| Formula | Space group | System | Theory | Remark | Result |
|---|---|---|---|---|---|
| zincite (zinc oxide) | - | oxygen-site nitrogen | DFT-HSE06 | the host may rearrange around N_O(+3); shallow levels aren't counted | maximum stable defect charge q 3 e |
| Mn2TiS6 | P-3m1 | (0001) slab, top layer S, then Mn, S and S | r2SCAN+rVV10 | - | cleavage energy E_cl 21.4 meV/Å²; mean tensile surface stress (τ_11 + τ_22)/2 0.1 N/m |